{"compound": "Ti diffusion along the coincidence interface between Cu (111) and Ru (0001)", "system": "commensurate 13:12 supercell, rotated 16.1°, with Ru strained -2.7%/-2.7%", "method": "PBEsol", "remark": "the same calculation in r2SCAN missed its lab check; an idealized interface", "segregation energy, E_seg, with respect to the most stable bulk site in Cu (negative for attraction) [eV]": -0.90}
{"compound": "Al solute at the Σ19(331)[1-10] STGB in fcc Cu", "system": "areal solute density 0.9 atoms/nm²", "method": "r²SCAN", "remark": "this method missed its lab check", "solute segregation energy from its most stable site in bulk Cu to the most favourable segregation site (negative for exothermic segregation) [eV]": -0.12}